Calculated properties

PBEsol run on Ir/Au(111) (single adatom) (remark: the same calculation in r2SCAN+rVV10 missed its lab check on metal adatoms; functionals disagree on its spin) finished: E_ads (vs. isolated atom, negative = bound) = -4.395 eV
DD-PBE0 on HSE06 geometries run on ordered Hf0.5Zr0.5O2 (Pc), Sr_Hf–W_Hf center, polar orthorhombic phase, Hf and Zr in alternate (001) planes, charge +1, spin 1/2, about C1 symmetry, nucleus: Zr with 7 O at 2.03 to 2.29 Å, 4.02 Å from the atom with the most spin (remark: this charge is never the stable one) finished: ⁹¹Zr quadrupole coupling constant CQ = 22.1 MHz, integrated spin magnetization in the atom's Voronoi volume = 0.009 electrons
ωB97M-V/SMD//B3LYP-D4 run on Si-N cleavage reaction in the SiN_x wet etch by aqueous HF (model cluster Si(NHSiH3)2(NH2)-NHSiH3), 3 further explicit waters, etchant at 1 mol/L, associative path (remark: this method missed its lab check) finished: free energy ΔG of the fourth reaction intermediate referenced to infinitely separated reactants (adduct, 25 °C) = -11.5 kJ/mol, Gibbs free energy change at 25 °C on going from the separated reactants to transition state 4 (breaking of the Si-N bond) = -4.6 kJ/mol
HSE06 run on substitutional nitrogen (N_O) near the interface in an amorphous Al2O3-on-InGaZn4O7 stack, both layers amorphous, 0.8 Å into the amorphous Al2O3 from interface 1, at a site bonded to 2 Al + 1 Zn (remark: one site in one model; the glass itself may hold the carrier; this method missed its lab check) finished: trap energy ET − EV for the +1/0 transition, with respect to the a-InGaZn4O7 valence band = 0.44 eV, trap depth below the conduction band of amorphous InGaZn4O7, +1/0 transition = 2.04 eV, trap energy ET − EV for the +1/0 transition, with respect to the a-Al2O3 valence band = 0.33 eV, trap depth below the conduction band of amorphous Al2O3, +1/0 transition = 5.10 eV